DFT results

DFT-PBEsol gives BaFe$_2$Si$_2$ (I4/mmm) a DOS within ~0.2 eV of E$_F$ of 0.793 states/eV per atom.

BEEF-vdW gives the (110) surface of CoPt2Pd (P4/mmm) (7.6 Å film) a DOS within ~0.2 eV of E$_F$ of 1.207 states/eV per atom, a spin polarization P close to the Fermi level of -42.71 % and a largest atomic spin magnetic moment of 2.079 μB.

DFT-r2SCAN predicts that LaCoSi$_3$ (I4mm) has a DOS within ~0.2 eV of E$_F$ of 0.360 states/eV per atom.

DFT-HSE06 predicts that the (110) surface of Ti3Ni5 (P4/mmm) (10.8 Å film) has a DOS within ~0.2 eV of E$_F$ of 0.421 states/eV per atom.

DFT-r2SCAN gives the (010) facet of Ta$_{10}$Nb$_3$ (P-1) (5.4 Å thick) a DOS within ~0.2 eV of E$_F$ of 1.474 states/eV per atom.

DFT-r2SCAN gives the (110) facet of Y$_4$ScAg$_5$ (P4/mmm) (7.4 Å thick) a DOS within ~0.2 eV of E$_F$ of 0.901 states/eV per atom.

MGGAC gives La$_2$IrRhB$_2$N$_2$ (P-4m2) a DOS within ~0.2 eV of E$_F$ of 0.198 states/eV per atom.

r²SCAN+rVV10 gives the (110) facet of RhNiCuZn (F-43m) (8.2 Å thick) a DOS within ~0.2 eV of E$_F$ of 0.845 states/eV per atom, a spin polarization P close to the Fermi level of -58.34 % and a largest atomic spin magnetic moment of 0.720 μB.